{"compound": "unpassivated (010)-oriented NiSi (Pnma axes, with b the smallest lattice constant)", "system": "MoCl5 adsorbed on a full inhibitor layer of (dimethylamino)trimethylsilane (bound by SiMe3(NMe2) → SiC5H14N* + ½ H2; 0.9 per nm²), 1.13 nm² supercell", "method": "r2SCAN+rVV10", "remark": "the slab has a lower form", "shortest distance from the molecule's Cl to the surface's Ni [Å]": 2.33, "shortest distance from the molecule's Cl to the surface's Si [Å]": 2.27, "shortest distance from the molecule's Mo to the surface's Si [Å]": 2.43, "height of the precursor's Mo above the undisturbed layer's top heavy atom [Å]": -2.3, "net Bader charge of the adsorbed molecule [e]": -1.60}